Simulation summary

formula	case	functional	remark	energy of the substitutional Ti above the most stable state of Ti there [eV]	energy of the pair of substitutional Ti and a vacancy on Ir sites above the most stable state of Ti there [eV]
Ti interfacial diffusion along the coincidence boundary between Ir(111) and 3C-SiC(111) terminated by Si	matched at 4:3 surface cells, rotated by 30°, SiC strained by 1.9% and 1.9%	DFT-PBEsol	the same calculation in r2SCAN missed its lab check; an idealized interface	0.00	1.33